Computed values

According to r²SCAN, CaMg8Ga4 [I4/mmm, no. 139] has a Ga 4s orbital occupancy per atom of 1.5, a Ga 4s-band center vs. EF (occupied states) of -6.23 eV, a Ga 4p orbital occupancy per atom of 3.3 and a Ga 4p-band center vs. EF (occupied states) of -2.85 eV.
At the r²SCAN level, Sc3GeC [Pm-3m, no. 221] shows a shear elastic modulus of 91.0 GPa, a tensile modulus of 215 GPa, a Poisson's ratio of 0.18, a calculated density of 4.18 g/cm3, a B of 112 GPa and an A^U of 0.13.